According to r²SCAN, an In atom (bonded to 5 O; 2.71 Å from the defect) at interstitial H (charge +1; as a hydroxyl; nearest metals Zn at 2.4 Å, Zn at 2.4 Å, Zn at 2.5 Å, Zn at 2.7 Å and In at 2.7 Å) in In-Ga-Zn oxide (amorphous, 1:1:4 metal atomic ratio) (remark: not checked against measurements; a learned potential made the glass; without the cell's charged background, about 0.2 eV higher per unit of positive charge; with the core hole its sign may differ) has an initial-state chemical shift of the In 1s binding energy from its mean in the defect-free film of 0.03 eV and an initial-state ΔBE(In 1s) vs. the same atom without the defect of 0.05 eV.

According to r²SCAN + Landauer transport, substitutional Mn on the Ni site at the Σ7(321)[-111] symmetric tilt grain boundary in CsCl-type NiAl (1.09 at/nm² of solute) (remark: this method missed its lab check on pure metals' clean boundaries; what a magnetic solute adds depends strongly on the functional; may not be converged) has a spin-up RA product of 1.44 fΩ m² and a specific resistance of the spin-down channel of 1.78 fΩ m².

At the GGA-PBEsol level, the band of the antisymmetric Hf-N stretch of NH2 bonded to Hf (mixed with the torsion of NH2 bonded to Al; wag of NH2 bonded to Al; one mode per cell) at the reacting site after the step N-H* + N-Hf(NH2)3* → (N)2Hf(NH2)2* + NH3 (earlier: HfCl4 binds at N-H and loses Cl as HCl, then NH3 replaces the grafted group's Cl with NH2, releasing HCl (three times)) on AlN(10-10) surface with each top-layer Al capped by one NH2 and each top-layer N by one H (simulation cell of 0.9 nm²) (remark: the product may have lower forms) shows an average bond length for the stretching mode of 2.068 Å.

At the CCSD(T)//PBE0-D3(BJ) level, the gas-phase reaction Sr(OAc)2 → Sr(OAc) + OAc (remark: not checked against measurements; the program warned about an electronic state) shows a bond strength as the dissociation enthalpy at T = 298 K of 537.4 kJ/mol.